DFT results

PET-MAD-S 1.6 (machine-learned potential) run on Cu₂B₂STeSe₂ (C2, #5) finished: bulk modulus B0 = 91 GPa
SevenNet-0 (machine-learned potential) run on Ca3InO (Pm-3m) finished: bulk modulus B0 = 52 GPa
DFT-PBEsol run on CaInO₆I (P312, #149) finished: bulk modulus B0 = 94 GPa
PET-MAD-S 1.6 (machine-learned potential) run on YHf₂N₃ (I4/mmm, #139) finished: bulk modulus B0 = 200 GPa
DFT-PBEsol run on Ba₂Sr₂As₂O (I4/mmm, #139) finished: bulk modulus B0 = 48 GPa
DFT-PBEsol run on MgTaNi₂ (Fm3̄m, #225) finished: bulk modulus B0 = 171 GPa
DFT (r2SCAN) run on B₂PBi (R3m, #160) finished: bulk modulus B0 = 113 GPa
PET-OMat-S (machine-learned potential) run on ZrRhPdAg (Pmmm, #47) finished: bulk modulus B0 = 161 GPa
Stillinger-Weber (force field) run on Hg₄S₂SeTe (I4̄2m, #121) finished: bulk modulus B0 = 56 GPa
hybrid DFT (HSE06) run on Zr₄CN₃ (Pmmm, #47) finished: bulk modulus B0 = 264 GPa
MACE-MPA-0 (machine-learned potential) run on BaLu₂Se₃ (P3̄m1, #164) finished: bulk modulus B0 = 62 GPa
DFT-PBEsol run on Sr₃MgIn₂ (P4/mmm, #123) finished: bulk modulus B0 = 27 GPa
DFT-PBEsol run on LaYH₄ (P4/nmm, #129), 2 + 2 superlattice finished: bulk modulus B0 = 75 GPa
PET-OMat-S (machine-learned potential) run on TiNiB (Cmcm, #63) finished: bulk modulus B0 = 195 GPa
PET-OMat-S (machine-learned potential) run on Mg2Hg4TeSe5 (Cm) finished: bulk modulus B0 = 40 GPa
DFT-PBEsol run on Cr₂WRh₉ (P3̄m1, #164) finished: bulk modulus B0 = 285 GPa
DFT-PBEsol run on MnCoNiMg (F4̄3m, #216) finished: bulk modulus B0 = 150 GPa
MACE-MPA-0 (machine-learned potential) run on In₂Ga₃As₄P (Cm, #8) finished: bulk modulus B0 = 59 GPa
DFT-PBEsol run on AgAl₄Si (P4/mmm, #123) finished: bulk modulus B0 = 85 GPa
DFT-PBEsol run on V₃Mo₅ (P4/mmm, #123) finished: bulk modulus B0 = 252 GPa
DFT (r2SCAN) run on chalcopyrite CuAlSe₂ finished: bulk modulus B0 = 72 GPa [expt.: bulk modulus 84 GPa (chalcopyrite)]
HISS run on CaAlGaPo₄ (I222, #23) finished: bulk modulus B0 = 27 GPa
DFT-PBEsol run on W₃Rh₅ (Amm2, #38) finished: bulk modulus B0 = 318 GPa
PET-MAD-S 1.6 (machine-learned potential) run on SnZn3TeSe3 (Pm) finished: bulk modulus B0 = 41 GPa